DFT results

Task: estimate the rev-vdW-DF2 result for Ta((CH3)3CN)(N(CH3)2) adsorbed on Al-terminated Al3Ta(110) (remark: this method missed its lab check).
Answer: ΔE_form (ref. Ta(s), CH4(g), NH3(g), H2(g)) 2.96 eV

Q: What does r2SCAN+rVV10 give for a bilayer of MoSSe (S-Mo-Se from the bottom) on MoSSe (Se-Mo-S from the bottom) midway between AbA BcB and AbA CaC stacking (sites lettered from the bottom, anions in capitals, in an applied vertical field D/ε0, positive upward, atoms held fixed) (remark: not checked against measurements)?
A: The energy difference ΔE with respect to the AbA BcB stacking order at 2 V/nm is 15.16 meV per unit cell.

Task: estimate the RPBE + defect scattering theory result for a Mn substitutional on Si in molybdenum disilicide (MoSi2) (space group I4/mmm, No. 139) (remark: not checked against measurements; only the initial slope, as a whole at.% may add far less; may not be converged with the cell's size).
Answer: direction-averaged residual resistivity per atomic percent in the dilute limit 59.0 μΩ cm per at.%

Task: estimate the DD-r2SCAN result for the complex formed by a B substitutional on Si and a C substitutional on Si in α-quartz silica (space group P3221, No. 154) (most stable geometry for each charge state) (remark: the pair may not be bound; not checked against measurements).
Answer: algebraically smallest eigenvalue of P_ij, the elastic dipole tensor, in the -1 charge state with E_F at the valence-band edge (positive if the crystal expands) -13.2 eV, elastic dipole tensor, middle principal component, q = -1, E_F at VBM, positive if the defect expands the lattice -12.5 eV and largest principal value of the elastic dipole tensor in charge state -1 with the Fermi level at the VBM (positive for lattice expansion) -6.6 eV

Task: estimate the harmonic transition-state theory on RPBE//rev-vdW-DF2 result for PF* → F* + P* on the Si-terminated PtSi(011) surface (b < a < c setting).
Answer: log10 of the forward rate constant in s⁻¹ at 200 °C 8.5, log10 of the forward rate constant in s⁻¹ at 300 °C 9.2, log10 of the forward rate constant in s⁻¹ at 400 °C 9.6 and log10 of the backward rate constant in site⁻¹ s⁻¹ at 300 °C and unit coverages -1.6

Q: What does HSE06 give for a native As interstitial in CuAu-type As2GaIn (atomically ordered alloy, global-minimum geometry for each charge state q) (remark: not checked against measurements)?
A: The V_rel (q = +1, E_F = VBM) is 31.4 Å^3, the relaxation volume in charge state +1 with the Fermi level at the conduction band minimum is 48.1 Å^3, the strain derivative of the defect formation energy, dE_f/dε, for biaxial tension in the (001) plane, q = +1, E_F at the VBM is -250 meV/%, the minimum strain derivative of the defect formation energy over orientations, uniaxial tension along [100] of the tetragonal cell, charge state +1, Fermi level at the VBM is -138 meV/% and the maximum strain derivative of the defect formation energy over orientations, uniaxial tension along [100] of the tetragonal cell, charge state +1, Fermi level at the VBM is -107 meV/%.

Q: What does LAK on r2SCAN geometries give for an O atom (bonded to 4 In; 2.93 Å from the defect) at interstitial H (charge -1; as H on metal; nearest metals In at 2.0 Å, In at 2.0 Å, In at 2.6 Å, In at 2.8 Å and In at 3.4 Å) in amorphous-phase In2O3 (remark: such values missed their lab check; a learned potential made the glass; usually not the lowest form at this charge)?
A: The ¹⁷O C_Q is -2.28 MHz.

Q: What does HSE06 give for monoclinic (P21/c) HfO2 with Y on 3.12% of the cation sites and Nb on 3.12% of the cation sites (stress-free, one quasi-random Hf30YNbO64 cell) (remark: not checked against measurements)?
A: The shortest pseudocubic lattice parameter is 5.132 Å, the intermediate pseudocubic lattice parameter is 5.177 Å and the longest cell edge in the pseudocubic setting is 5.307 Å.

Q: What does RPBE//r2SCAN+rVV10 give for the reaction H* + H* → H2(g) (recombinative desorption) at two neighbouring top atoms (Sc-H and Ga-H) on GaN(0001) with adsorbed H (H on 3 of every 4 surface atoms, 1.05 nm² slab cell) (remark: not checked against measurements)?
A: The reaction energy with products at infinite separation is 0.56 eV, the reaction energy to the adsorbed products, before desorption is 0.49 eV and the product desorption energy is 0.08 eV.

Task: estimate the HSE06-D3(BJ)//r2SCAN+rVV10 with a CCSD(T) cluster correction result for the etch step (*Si)2SiF2 + H(g) → (*Si)SiHF2 + *Si• (H• breaking the Si-Si back bond; once the site has reacted with 1 F2) on Si(111) with one F bonded to every outermost Si atom (1.15 nm^2 surface supercell) (remark: not checked against measurements; an adsorbed atom starts beneath the surface).
Answer: energy change from the separated reactants to the product -1.51 eV

Q: What does ωB97X-D3(BJ) give for the transition state of the gas-phase reaction Ru(chd)(CO)2 + cyclo[NHSiH2NHSiH2] → RuH(cyclo[NSiH2NHSiH2])(chd)(CO)2 (singlet path; second reactant: a molecular model of a silazane ring of two Si; surface modeled: silicon nitride; chd: 1,3-cyclohexadiene)?
A: The absolute value of the imaginary frequency is 1076 1/cm and the Hirshfeld charge of the first reactant fragment is 0.28 e.

Task: estimate the B3LYP-D4/C-PCM with no outer waters result for the aqueous [Ce(NH3)(H2O)8] complex with a net charge of +4 (tricapped trigonal prismatic, singlet).
Answer: maximum harmonic vibrational wavenumber 3818 1/cm

Q: What does r2SCAN+rVV10 on rev-vdW-DF2 geometries give for an ordered monolayer of the amine C8H19N (R-NH2 → RNH2*, R = octyl) on bare Co(0001) (3.81 molecules per nm², 1 per cell) (remark: this kind of calculation missed its lab check; such changes were mostly too negative)?
A: The work-function modification Δϕ due to the coating is -2.68 eV.

Task: estimate the r2SCAN result for an O atom (bonded to 2 In and 2 Zn; 3.80 Å from the defect) at an O vacancy (charge +2; the missing O was bonded to 1 In, 1 Ga and 1 Zn; nearest metals In at 2.6 Å, Zn at 2.7 Å, Zn at 2.8 Å, Ga at 2.9 Å and In at 3.1 Å) in amorphous InGaZnO4 (cooled at 270 K/ps) (remark: not checked against measurements; a learned potential made the glass; includes a lasting rearrangement of the glass; without the cell's charged background, about 0.2 eV higher per unit of positive charge; with the core hole its sign may differ).
Answer: initial-state O 1s core-level shift (CLS) from the mean O binding energy in the defect-free film 0.56 eV and initial-state ΔBE(O 1s) vs. the same atom without the defect 0.48 eV

Task: estimate the DD-r2SCAN result for Ti on Hf's site next to interstitial H in monoclinic HfO2 (space group P21/c) (in its lowest form at each charge) (remark: not checked against measurements).
Answer: algebraically smallest eigenvalue of P_ij, the elastic dipole tensor, in the +1 charge state with E_F at the valence-band edge (positive if the crystal expands) -9.8 eV, elastic dipole tensor, middle principal component, q = +1, E_F at VBM, positive if the defect expands the lattice -2.7 eV and largest principal value of the elastic dipole tensor in charge state +1 with the Fermi level at the VBM (positive for lattice expansion) -2.5 eV

Task: estimate the r2SCAN-D4/SMD//B3LYP-D4 result for the aqueous cleavage of the Si-N bond of SiH3-NHSiH3 (a cluster model of hydrogen-rich nitride or polysilazane) by HF2⁻ (3 further explicit waters, etchant at 1 mol/L, associative path) (remark: this method missed its lab check; the change with temperature is unreliable; ωB97M-V's Si-N barriers are far below those from measured etch rates).
Answer: log10 of the Eyring rate constant per bond (s⁻¹) at 80 °C and 1 M etchant 5.9

Task: estimate the optB88-vdW//r2SCAN+rVV10 result for the reaction IMe → C5H7N2* + H* (by C-H scission; IMe = 1,3-dimethylimidazol-2-ylidene) on clean W(110) surface (simulation cell cross-section 1.13 nm²) (remark: not checked against measurements).
Answer: reaction energy from the separated reactants to the adsorbed products, with the surface annealed -3.58 eV

Task: estimate the r2SCAN result for an In atom (neighbours O at 2.09, 2.14, 2.16, 2.17 and 2.26 Å; nearest metal Zn at 3.03 Å; 5.8 Å from the defect) at an O vacancy holding one H (charge 0; as H on metal; the missing O was bonded to 2 Ga and 1 Zn; nearest metals Ga at 1.7 Å, Zn at 2.0 Å, Ga at 2.8 Å, Ga at 3.3 Å and Ga at 3.3 Å) in amorphous In-Ga-Zn oxide (In:Ga:Zn = 1:3:2) (remark: not checked against measurements; a learned potential made the glass; it may ionize in a larger cell; this method's Ga and In couplings were 30 to 70% too small in two measured radicals; the isotropic part lacks core polarization; this form is never the stable one in HSE06).
Answer: isotropic ¹¹⁵In HFCC 71.2 MHz, A_min(¹¹⁵In) (hyperfine principal value of smallest magnitude) 70.6 MHz, middle eigenvalue of the In-115 hyperfine matrix (ordered by magnitude) 71.3 MHz and largest-magnitude eigenvalue of the In-115 hyperfine matrix 71.8 MHz

Task: estimate the r2SCAN result for an O atom (bonded to 2 In and 2 Zn; 2.93 Å from the defect) at an O vacancy holding two H (charge 0; as two H on metals; the missing O was bonded to 1 In and 3 Zn; nearest metals Zn at 2.1 Å, Zn at 2.1 Å, Zn at 2.3 Å, In at 2.3 Å and Zn at 3.2 Å) in amorphous In-Zn oxide (In:Zn = 1:3) (remark: not checked against measurements; a learned potential made the glass; with the core hole its sign may differ).
Answer: initial-state O 1s core-level shift (CLS) from the mean O binding energy in the defect-free film -0.10 eV and initial-state ΔBE(O 1s) vs. the same atom without the defect -0.08 eV

Task: estimate the HSE06 on r2SCAN geometries result for nitrogen-doped SiGe (F-43m) with a dopant concentration of 8.7×10²⁰ atoms/cm³ (3.7% of the silicon replaced) (ordered alloy, neutral dopants in a periodic supercell, undoped r2SCAN lattice parameters, without SOC) (remark: not checked against measurements).
Answer: calculated center of gravity of the in-gap impurity band relative to the valence-band maximum 0.57 eV, calculated in-gap impurity band minimum (energy above the VBM) 0.00 eV, calculated energy above the VBM of the top of the impurity band in the bandgap 0.97 eV, in-gap impurity band (IB) occupancy 50 %, weight of the in-gap impurity states on the N site 12 % and contribution of the atoms neighboring N to the in-gap impurity band 37 %

Task: estimate the ωB97M-V//ωB97X-D3(BJ) result for gaseous CHCC (remark: not checked against measurements; a ground state's spin is unsure).
Answer: adiabatic EA 1.90 eV

Q: What does ωB97M-V//ωB97X-D3(BJ) give for dissociative electron attachment to gas-phase Sb(SiH3) giving SiH3⁻ and Sb (remark: not checked against measurements)?
A: The 0 K thermochemical limit for the reaction is 0.80 eV.

Q: What does r2SCAN give for Si diffusion via vacancies in titanium nitride (TiN) (space group Fm-3m, No. 225) (substitutional on the N site, paired with V_N)?
A: The Bader charge on Si at the saddle point is -0.36 e, the magnetic moment of Si at the transition state is 0.0 Bohr magnetons, the V_rel (saddle point) is 16.9 Å^3 and the d_min(Si-N) at the TS is 1.76 Å.

Q: What does optB88-vdW//rev-vdW-DF2 give for AlClI3 adsorbed on IrAl(110) exposing both Al and Ir atoms (remark: the same calculation in rev-vdW-DF2 missed its lab check; a bond is so stretched that an adsorbate may be little more than its pieces; some starts fell apart, so it may be short-lived)?
A: The ΔE_form (ref. Al(s), HCl(g), HI(g), H2(g)) is -7.39 eV.

Task: estimate the DD-PBE0 result for (O2)_i in a-GaZnO (Ga:Zn = 2:1) (void-adjacent site, q = 0 geometry: triplet O2, d(O–Zn) = 2.34 Å, no metal bond on the second O) (remark: a learned potential made the glass; not checked against measurements, and a related check on crystals missed; one site in one model).
Answer: (2−/1−) level's depth below the conduction band minimum 1.16 eV

Q: What does LAK on r2SCAN geometries give for an In atom (bonded to 5 O; to 6 O without the defect; 2.85 Å from the defect) at an O vacancy holding one H (charge -1; as H on metal; the missing O was bonded to 3 In and 1 Zn; nearest metals Ga at 1.7 Å, In at 1.7 Å, In at 2.5 Å, In at 2.9 Å and Zn at 3.2 Å) in amorphous phase of In-Ga-Zn-O with 4:1:1 cation stoichiometry (remark: such values missed their lab check, which had only other elements; a learned potential made the glass; metals trap two of the electrons, and in HSE06 such forms are almost never as stable as charge +1)?
A: The C_Q (e²qQ/h) of ¹¹⁵In is 283 MHz.

Task: estimate the HSE06 result for an N vacancy near the interface of Si3N4 on Si(001) (2.1 Å into the amorphous Si3N4 from interface 1, at a site bonded to 3 Si) (remark: one site in one model; this method missed its lab check).
Answer: (+1/0) charge transition level above the Si VBM 0.59 eV, thermodynamic transition level (+1/0), energy below the conduction band minimum of Si 0.54 eV, +1/0 trap level above the valence band edge of amorphous Si3N4 2.05 eV and depth of the (+1/0) defect level below the conduction band edge of amorphous Si3N4 2.39 eV

Q: What does r2SCAN give for an isolated 3.07 nm thick (111) slab of cobalt disilicide (CoSi2) (space group Fm-3m, No. 225) (30 atomic layers, Si termination top and bottom, bulk-truncated d_12(Si–Co) = 0.77 Å, ordered O adatoms (8.2 nm⁻²) on the top face only) (remark: this method missed its lab check on elements' work functions)?
A: The WF (avg. of top and bottom faces) is 6.18 eV.

Task: estimate the r2SCAN+rVV10 result for a neutral Ga atom on Si's site in H-covered 4H-SiC(0001) (0.98 nm² cell) (remark: a state is metallic, and so sensitive to the k-mesh).
Answer: mean length of the Ga atom's bonds to the host (in the third atomic layer) 2.01 Å and mean length of the Ga atom's bonds to the host (in the fifth atomic layer) 2.00 Å

Q: What does harmonic transition-state theory on optB88-vdW//rev-vdW-DF2 give for the reaction MoNI* → MoN* + I* on Mo/N-terminated β-Mo2N(001) (remark: the same calculation in rev-vdW-DF2 missed its lab check on barriers)?
A: The log10 of the forward rate constant in s⁻¹ at 200 °C is 10.0, the log10 of the forward rate constant in s⁻¹ at 300 °C is 10.4, the log10 of the forward rate constant in s⁻¹ at 400 °C is 10.7 and the log10 of the backward rate constant in site⁻¹ s⁻¹ at 300 °C and unit coverages is 11.5.

Q: What does r2SCAN-D4//ωB97X-D3(BJ) give for the gas-phase dissociative electron attachment e⁻ + BMe2(OtBu) → BMe2⁻ + OtBu (remark: not checked against measurements)?
A: The 0 K thermochemical limit for the reaction is 5.57 eV.

Q: What does PBEsol ΔSCF on r2SCAN geometries give for an As substitutional on Zr in monoclinic zirconia (charge +1, atom: Zr with 7 O at 2.04 to 2.32 Å, 3.9 Å from the defect) (remark: such values missed their lab check, which had only other elements)?
A: The Zr 3d XPS chemical shift relative to the defect-free host is 0.41 eV.